DFT results

According to r2SCAN + spin-orbit coupling + Boltzmann transport with a constant relaxation time, β-Pd3Mg (geometry optimized at the r²SCAN level) (remark: the same calculation in r2SCAN missed its lab check on Hall coefficients for a constant mean free path) has an ordinary weak-field Hall coefficient at 295 K (negative if electron-like) of -1.61 ×10⁻¹⁰ m³/C.
According to r2SCAN meta-GGA, a Si dangling bond (backed by three Si, a centre of the Pb family) near the interface of Si2N2O on (001) silicon (0.8 Å into the Si from interface 1, total charge +1, reaction: Si-H + H on an anion → bare Si + H2) (remark: one path at one site in one model; the same calculation in HSE06 missed its lab check) has an energy of the initial state relative to the neutral dangling bond alone, H2 in the gas and a hole at the valence edge of Si of 0.35 eV, an energy of the transition state relative to the neutral dangling bond alone, H2 in the gas and a hole at the valence edge of Si of 0.80 eV and an energy of the final state relative to the neutral dangling bond alone, H2 in the gas and a hole at the valence edge of Si of 0.42 eV.